First-principles data

bare bixbyite Y2O3(111), reaction YCl3(PMe3)* + PMe3(g) → YCl3(PMe3)2* at a top Y atom (originally bonded to 5 O), 1.94 nm² cell
functional: RPBE//r2SCAN+rVV10
remark: not checked against measurements; a state may be metastable
reaction energy of the ligand's uptake: 0.52 eV

SnF₄(001) surface, reaction Sn(Me2amd)* + F* + H(Me2amd)(g) → Sn(Me2amd)2* + HF(g) (Me2amd = N,N'-dimethylacetamidinate) at a top Sn atom (originally bonded to 6 F), 1.65 nm² cell
functional: RPBE//r2SCAN+rVV10
remark: not checked against measurements
reaction energy of the ligand's uptake: 0.02 eV

uncovered (110) surface of TiO₂ in the rutile structure, reaction Ti(OiPr)3* + iPrOH(g) → Ti(OiPr)4* + H* (on O) at a top Ti atom (originally bonded to 5 O), 1.15 nm² cell
functional: rev-vdW-DF2//r2SCAN+rVV10
remark: not checked against measurements; a state may be metastable; crowded by its periodic images; sensitive to the slab's thickness
reaction energy of the ligand's uptake: -0.36 eV

ScF₃(100) (6-fold coordinated site), reaction Sc* + F* + HNMe2(g) → Sc(NMe2)* + HF(g) at a top Sc atom (originally bonded to 6 F), 1.62 nm² cell
functional: rev-vdW-DF2//r2SCAN+rVV10
remark: not checked against measurements
reaction energy of the ligand's uptake: 1.16 eV

CuCl₂(001) surface, reaction Cu* + Cl* + NH3(g) → Cu(NH2)* + HCl(g) at a top Cu atom (originally bonded to 4 Cl), 1.67 nm² cell
functional: RPBE//r2SCAN+rVV10
remark: not checked against measurements; a lower magnetic state may exist; its electronic state is in doubt
reaction energy of the ligand's uptake: 0.44 eV

α-AlF₃ (01-12) surface with one additional AlF₃ unit on it, reaction Al* + F* + H2O(g) → Al(OH)* + HF(g) at the added Al atom (originally bonded to 5 F), 1.92 nm² cell
functional: r2SCAN+rVV10
remark: not checked against measurements
reaction energy of the ligand's uptake: 0.08 eV

5-fold site on the GaF₃(01-12) surface, reaction Ga* + F* + Hdmae(g) → Ga(dmae)* + HF(g) (dmae = 2-dimethylaminoethoxide) at a top Ga atom (originally bonded to 5 F), 2.01 nm² cell
functional: r2SCAN+rVV10
remark: not checked against measurements
reaction energy of the ligand's uptake: -1.55 eV

glassy HfF₄, reaction Hf(OCH3)3* + F* + CH3OH(g) → Hf(OCH3)4* + HF(g) at a top Hf atom (originally bonded to 6 F), 1.39 nm² cell
functional: HSE06-D3(BJ)//r2SCAN+rVV10
remark: not checked against measurements; a state may be metastable; one site of one small amorphous model
reaction energy of the ligand's uptake: 0.50 eV

(110) surface of α-PdCl₂, reaction Pd* + Cl* + C2H6(g) → Pd(C2H5)* + HCl(g) at a top Pd atom (originally bonded to 4 Cl), 1.55 nm² cell
functional: RPBE//r2SCAN+rVV10
remark: not checked against measurements
reaction energy of the ligand's uptake: 1.88 eV

fluorinated m-HfO₂(-111), F areal density 18.3 × 10¹⁴ cm⁻², reaction Hf* + pyridine(g) → Hf(py)* (py = pyridine) at a top Hf atom (originally bonded to 6 F; already out on the surface, 6.3 Å from its lattice site), in a rebuilt form of the surface, 1.31 nm² cell
functional: HSE06-D3(BJ)//r2SCAN+rVV10
remark: not checked against measurements; the surface has many rebuilt forms, and lower ones may exist; the surface is metastable, as it has a lower form
reaction energy of the ligand's uptake: -1.75 eV

a-SiO₂ carrying 1.4 free OH nm⁻², reaction Si* + CH3SH(g) → Si(SCH3)* + H* (on O) at a top Si atom (originally bonded to 4 O), 1.45 nm² cell
functional: ωB97M-V//r2SCAN+rVV10
remark: not checked against measurements; a state may be metastable; another Si also takes a fifth neighbour, which the equation doesn't show; one patch of a glass that a learned potential made; the site is in a strained three-membered ring; the surface is metastable, as it has a lower form
reaction energy of the ligand's uptake: -1.27 eV

InF₃(01-12) surface, reaction In(OH)* + F* + H2O(g) → In(OH)2* + HF(g) at a top In atom (originally bonded to 6 F), 1.17 nm² cell
functional: ωB97M-V//r2SCAN+rVV10
remark: not checked against measurements
reaction energy of the ligand's uptake: 0.14 eV